Calculated properties

AgCu2Sb (space group F-43m), at 6 GPa by DFT (PBEsol) => DOS within ~0.2 eV of E_F 0.323 states/eV per atom, mean Fermi speed 6.233 10⁵ m/s
Co4Al3Si (space group R3, no. 146), +1.6% (0001) biaxial strain, out-of-plane dimension fixed by DFT (PBEsol) => DOS within ~0.2 eV of E_F 0.857 states/eV per atom, spin polarization near E_F 1.62 %, max. atomic spin moment m_s 0.176 μ_B